First-principles data

r2SCAN+rVV10 gives a surface Al atom (bonded to 3 N, and to N of the adsorbate; 0.1 Å below the adsorbate-free surface's top heavy atom) beside reacted SiMe3(NMe2) (split into C4H12NSi (on Al and N) and CH3 (on Al)) on AlN(101̄0) (clean surface) (surface coverage 1.08 nm⁻²) (remark: other products may be lower) a minimum bond distance r_min(Al–N) of 1.78 Å, a d_max(Al–N) of 1.88 Å and a surface–adsorbate Al–N bond length of 2.00 Å.